Calculated properties

V4N2PAs in No. 187, (11-20) facet, 6.0 Å thin film by optB88-vdW => electron work function 4.75 eV
RhPdAgIn in F-43m, (110) surface, 4.5 Å film by DFT (PBEsol) => electronic density of states near the Fermi level (within about 0.2 eV) 0.651 states/eV per atom
Au5In6Sb4 in P1, neutral Au vacancy (site 4 of 5), 30-atom cell, from the pure elements by PET-OMat-S (machine-learned potential) => formation energy 0.80 eV
hafnium tantalum carbide Hf2Ta2C3 in No. 2, neutral Ta-on-Hf antisite defect, 35-atom simulation cell, with respect to the elemental phases by DFT (PBEsol) (remark: doubtful: it relaxed to a cell whose proportions differ from the given one's by over 8%) => formation energy 0.55 eV